Task: estimate the PBEsol result for CsCuH2O2 (space group C2, #5).
Answer: mean Cs-site bond distance (CN = 12) 3.168 Å